{"formula": "Pt", "sg": "No. 225", "case": "Au substituting for Pt at the unstable stacking fault for 1/6[11-2] slip on (111)", "xc": "RPBE on r²SCAN geometries", "remark": "not checked against measurements", "segregation energy (on the site nearest the fault plane, negative if bound) [eV]": -0.068}
{"formula": "one sulfur atom incorporated on the cobalt sublattice of CoSi at 0.9 Å below the Co/Si-terminated (100) face", "case": "relaxed S position: off-site", "xc": "rev-vdW-DF2", "remark": "this method missed its lab check on pure metals; metastable, as the impurity lies lower away from the site", "segregation energy (from the like site 4.3 Å deep, negative if this site is favored) [eV]": -4.01}
{"formula": "Ga1 P1", "sg": "No. 216", "case": "zirconium on a gallium site at an antiphase domain boundary lying on (110), translated along the interface relative to the ideal geometry, total charge +1", "xc": "PBEsol on rescaled r²SCAN geometries (VASP)", "remark": "not checked against measurements; the reference site may not be converged", "segregation energy (on the site nearest the fault plane, negative if bound) [eV]": 0.341, "segregation energy (on the lowest site near the fault, negative if bound) [eV]": -0.128}
{"formula": "Ru", "sg": "Fm-3m", "case": "In on Ru's site at the coherent twin boundary on (111)", "xc": "r²SCAN", "remark": "not checked against measurements; the reference site may not be converged", "segregation energy (on the site nearest the fault plane, negative if bound) [eV]": 0.412, "segregation energy (on the lowest site near the fault, negative if bound) [eV]": -0.073}